| compound | symmetry | system | theory | remark | result |
|---|---|---|---|---|---|
| Ru$_{3}$Nb$_{2}$Ti | P4/mmm | substitutional zirconium impurity at the titanium site (ZrTi), substituted fraction x = 1/4 | DFT (PBEsol) | - | average DOS within approximately ±0.4 eV of the Fermi level 0.932 states/eV per atom |
| NaSi$_{3}$Ge$_{3}$ | Cmc2$_{1}$ | - | DFT (PBEsol) | - | average DOS within approximately ±0.4 eV of the Fermi level 0.246 states/eV per atom; highest Γ-point phonon frequency of the simulation cell 430.2 cm^-1 |
| AgLa$_{3}$Mg$_{2}$ | P4/mmm | substitutional gold impurity at the silver site (AuAg), substituted fraction x = 1/4 | v2-sregTM | - | average DOS within approximately ±0.4 eV of the Fermi level 1.058 states/eV per atom |
| Sn$_{3}$Ag$_{5}$Pd$_{4}$ | P3m1 | substitutional arsenic impurity at the tin site (AsSn) (next to 6 Ag and 6 Sn), substituted fraction x = 1/12 | DFT (PBEsol) | - | average DOS within approximately ±0.4 eV of the Fermi level 0.359 states/eV per atom |
| TaSi$_{2}$ | P3$_{1}$12 | substitutional vanadium impurity at the silicon site, substituted fraction x = 1/18 | DFT (PBEsol) | - | average DOS within approximately ±0.4 eV of the Fermi level 0.354 states/eV per atom |
| Zr6ZnN | P-1 | Nb substituting for Zr (13-fold site), 1 in 18 | HSE06 hybrid DFT | - | average DOS within approximately ±0.4 eV of the Fermi level 0.595 states/eV per atom |
| PdCo$_{3}$Ti$_{4}$ | R$\bar{3}$m | neutral cobalt vacancy (VCo) (14-fold site), 32-atom simulation cell | r2SCAN meta-GGA | doubtful | average DOS within approximately ±0.4 eV of the Fermi level 0.823 states/eV per atom; spin polarisation near the Fermi level 19.64 %; net spin magnetic moment per cell 9.21 Bohr magnetons; maximum spin magnetic moment on a single atom 1.532 Bohr magnetons |
| TaWMo3 | I4mm | Nb substituting for W, 1 in 5 | DFT-LDA | - | average DOS within approximately ±0.4 eV of the Fermi level 0.456 states/eV per atom |
| MgCa$_{5}$ | P4/mmm | - | DFT (PBEsol) | - | average DOS within approximately ±0.4 eV of the Fermi level 1.119 states/eV per atom |
| La8Rh3Co | R-3m | Sr substituting for La (next to 3 Rh), 1 in 16 | r2SCAN-L | - | average DOS within approximately ±0.4 eV of the Fermi level 0.948 states/eV per atom |
| Al$_{3}$Fe$_{5}$ | Im$\bar{3}$m | - | DFT (PBEsol) | - | average DOS within approximately ±0.4 eV of the Fermi level 1.024 states/eV per atom; spin polarisation near the Fermi level -28.32 %; maximum spin magnetic moment on a single atom 2.151 Bohr magnetons |
| Bi$_{2}$GaZr$_{3}$Hf$_{3}$ | P$\bar{6}$2m | - | GAM | - | average DOS within approximately ±0.4 eV of the Fermi level 0.435 states/eV per atom |